Formula & Case & Functional & Remark & Thermochemical reaction threshold ΔE(0 K) [eV] \\
\hline
the gas-phase dissociative ionization e⁻ + SnH2F → SnHF⁺ + H + 2 e⁻ & - & ωB97M-V//ωB97X-D3(BJ) & not checked against measurements & 10.90 \\
the gas-phase ion-pair formation e⁻ + SiH2(NSi2H6) → SiH(NSi2H6)⁺ + H⁻ + e⁻ & - & r2SCAN-D4//ωB97X-D3(BJ) & not checked against measurements & 9.78 \\
C₆F₅⁻ formation from gaseous C₇F₈ by electron-induced dipolar dissociation with loss of CF₃⁺ & parent molecule: octafluorotoluene & ωB97M-V//ωB97X-D3(BJ) & not checked against measurements & 10.39 \\
the gas-phase dissociative ionization e⁻ + GaMe2(AsH3) → GaMe(AsH3)⁺ + CH3 + 2 e⁻ & - & CCSD(T)//ωB97X-D3(BJ) & not checked against measurements & 8.61 \\
the gas-phase dissociative electron attachment e⁻ + RuCl(NH2) → RuCl + NH2⁻ & - & r2SCAN-D4//ωB97X-D3(BJ) & not checked against measurements & 2.65 \\
the gas-phase dissociative ionization e⁻ + NH2Br → NH2⁺ + Br + 2 e⁻ & - & ωB97M-V//ωB97X-D3(BJ) & not checked against measurements & 13.21 \\
process ZnCl₂(C₂H₄)(g) + e⁻ → ZnCl(C₂H₄)(g) + Cl⁺(g) + 2e⁻ & - & r2SCAN-D4//ωB97X-D3(BJ) & not checked against measurements & 17.07 \\
gas-phase dissociative ionization e⁻ + styrene → C8H7 (SMILES [CH]=Cc1ccccc1) + H⁺ + 2 e⁻ & - & B2GP-PLYP-D3(BJ)//ωB97X-D3(BJ) & this method's mean absolute error is over its lab check's limit & 18.29 \\
gas-phase ionizing electron–(SiH₃)₂O collision yielding SiH₃ + SiH₃O⁺ + 2e (fragment ion rearranged) & - & B2GP-PLYP-D3(BJ)//ωB97X-D3(BJ) & not checked against measurements & 11.63 \\
gas-phase dissociative electron attachment e⁻ + StBu → tBu + S⁻ & parent molecule: tert-butanethiyl radical & r2SCAN-D4//ωB97X-D3(BJ) & not checked against measurements & 0.68 \\
the gas-phase dissociative ionization e⁻ + SnMe(CF3) → Sn(CF3)⁺ + CH3 + 2 e⁻ & - & B2GP-PLYP-D3(BJ)//ωB97X-D3(BJ) & not checked against measurements & 10.06 \\
gas-phase dissociative electron attachment e⁻ + Zr(MeCp)2Me → Zr(MeCp)Me + MeCp⁻ & - & B2GP-PLYP-D3(BJ)//ωB97X-D3(BJ) & not checked against measurements & 3.23 \\
gas-phase dissociative electron attachment e⁻ + Ir(hfac)(CO) → Ir(CO) + hfac⁻ & hfac: hexafluoroacetylacetonato & B2GP-PLYP-D3(BJ)//ωB97X-D3(BJ) & not checked against measurements & -0.27 \\
H-atom loss on electron ionization of gaseous GeHBr₂ (products: GeBr₂⁺ + H + 2 e⁻) & - & B2GP-PLYP-D3(BJ)//ωB97X-D3(BJ) & not checked against measurements & 10.87 \\
gas-phase ion-pair dissociation e⁻ + HfHCl₂ → HfHCl⁺ + Cl⁻ + e⁻ & - & r2SCAN-D4//ωB97X-D3(BJ) & not checked against measurements & 9.09 \\
gas-phase ion-pair dissociation e⁻ + H₃PO₃ → PO(OH)₂⁺ + H⁻ + e⁻ & parent molecule: phosphonic acid & PBE0-D3(BJ)//ωB97X-D3(BJ) & not checked against measurements & 11.34 \\